According to PBEsol, VTaN₂ in P3m1 (P = 1.5 GPa) has a density of states within about 0.2 eV of the Fermi level of 0.408 states/eV per atom and a mean Fermi velocity of 2.640 10⁵ m/s.